When Y substituting for Pr in PrPd3S4 (space group Pm-3n) (1 in 4) is calculated with GGA-PBEsol (remark: doubtful), the substitution energy E_sub is 0.27 eV.

When Ag substituting for Cu in Pt3CuAl2 (space group P4/mmm) (1 in 4) is calculated with GGA-PBEsol, the substitution energy E_sub is 0.39 eV.

We ran BEEF-vdW on Co substituting for Ni in Ti2NiB2 (space group P4/mbm) (1 in 8) (remark: doubtful: it includes the strain energy of another functional's geometry) and found that its substitution energy E_sub is -0.25 eV.

When a cadmium dopant on an indium site (site 4 of 6) in monoclinic In₂PSb (space group Pm, No. 6) (1 in 12) is calculated with PET-OMAD-S (machine-learned potential), the substitution energy E_sub is 0.49 eV.

When a titanium dopant on a zirconium site (site 3 of 3) in tetragonal Zr₅Ru (space group P4/mmm, No. 123) (1 in 20) is calculated with BEEF-vdW, the substitution energy E_sub is 0.24 eV.

When a niobium dopant on a gallium site in hexagonal YGaO₃ (space group P6₃cm, No. 185) (1 in 6) is calculated with MACE-MPA-0 (machine-learned potential), the substitution energy E_sub is -0.08 eV.

When Cu substituting for Rh in Nb3Rh (space group Pm-3n) (1 in 8) is calculated with HSE, the substitution energy E_sub is 2.10 eV.

When a sulfur dopant on a selenium site (site 2 of 10) in a sheet of Hf₃ZrTiSe₁₀ (1 in 20) is calculated with vdW-DF-cx (remark: doubtful: it includes the strain energy of another functional's geometry), the substitution energy E_sub is -0.58 eV.

We ran TM on Cl substituting for B in IrB (space group P-6m2) (1 in 18) (remark: doubtful: it includes the strain energy of another functional's geometry) and found that its substitution energy E_sub is 4.41 eV.

We ran SG4 on Sn substituting for In (next to 3 As and 1 Sb) in InAl2As2Sb (space group Pm) (1 in 4) (remark: doubtful) and found that its substitution energy E_sub is 0.66 eV.

When a tungsten dopant on a calcium site in powellite (CaMoO₄) (1 in 4) is calculated with optPBE-vdW, the substitution energy E_sub is 7.80 eV.

We ran HSE on a silver dopant on a rhodium site in rhombohedral Sc₄Rh₂CoZn (space group R3̄m, No. 166) (1 in 8) and found that its substitution energy E_sub is 1.98 eV.